According to r2SCAN + dilute-defect thermodynamics, nickel monosilicide (space group Pnma) (0.2 at.% excess Si) (remark: this method missed its lab check on diffusion in compounds; a lower path may exist) has a Q_eff (E_f + Em) for diffusion via Ni vacancies, ∥ a, 300 °C of 2.67 eV, an apparent a-axis diffusion activation energy at 300 °C, Ni antisite–vacancy complex mechanism, formation plus migration of 8.38 eV and an apparent a-axis diffusion activation energy at 300 °C, Si antisite–vacancy complex mechanism, formation plus migration of 2.23 eV.